DFT results

Within HSE12, the orthorhombic PbCd4Te5 (100) surface in #44 (6.9 Å slab) is found to have a calculated smallest direct gap of 2.074 eV.
A Bi substitutional on S (site 1 of 3) in hexagonal Y3CuSnS7 in #173 (1/14 substitution) was studied in r²SCAN, where its net spin moment of the cell equals 1 μB and its largest spin moment on one atom equals 0.278 μB.
tetragonal ordered Mg0.75Zn0.25Se in #121 was studied in PBEsol, where its mean electron effective mass equals 0.16 electron masses.
The (10-10) surface of SrCu2Sn in P63/mmc (7.6 Å film) was studied in PBEsol, where its work function equals 3.36 eV.
rhombohedral Ir4BiAs3S4 in #146 was studied in evGW0@PBEsol, where its calculated band gap equals 1.61 eV.
the orthorhombic La3Al2Sn2 (010) surface in #71 (6.8 Å slab) was studied in HSE06, where its density of states within about 0.2 eV of the Fermi level equals 0.746 states/eV per atom.
A Pd substitutional on Ir in rhombohedral La2Ir3Ga in #166 (1/12 substitution) was studied in PET-OMat-S (machine-learned potential), where its substitution energy equals -0.24 eV.
Within r²SCAN, the orthorhombic Mn2Co3Al (100) surface in #65 (7.9 Å slab) is found to have a net magnetic moment of 1.75 μB per atom.
Within PBEsol, a neutral Ge vacancy (site 3 of 3) in monoclinic Sn2Ge3Si7 in #6 (24-atom supercell) is found to have a calculated gap between filled and empty levels of 0.000 eV.
monoclinic Ti3NbC2N2 in #6 was studied in BLYP, where its density of states within about 0.4 eV of the Fermi level equals 0.369 states/eV per atom.
Within HLE17, the cubic MgTaRu2 (110) surface in #225 (6.6 Å slab) is found to have a density of states within about 0.2 eV of the Fermi level of 0.762 states/eV per atom.
Within EAM (force field), orthorhombic NiPtAl in #62 (remark: doubtful: it relaxed to a cell whose proportions differ from the given one's by over 8%) is found to have a transverse speed of sound in a polycrystal of 2.029 km/s and an elastic Debye temperature of 284.7 K.